First-principles data

1. In3GaN4 (space group C2/m): PBEsol (remark: doubtful: the gap is so narrow that the bands may be inverted) electron effective mass 0.08 m_0